RPBE ΔSCF on r2SCAN+rVV10 geometries predicts that a surface Ni atom (bonded to 4 Si, and to Se of the adsorbate; 0.1 Å above the adsorbate-free surface's top heavy atom) beside reacted H2Se (split into Se (on Ni and Si) and 2 × H (on Si)) on bare NiSi(010), in the setting Pnma, whose b is the shortest axis (coverage 0.89 per nm²) (remark: its lab check passed, but had no case like this; the thin slab distorts; the surface is metastable, as it has a lower form; other products may be lower) has a core-level Ni 2p3/2 binding-energy shift (relative to the substrate's own line) of -0.71 eV.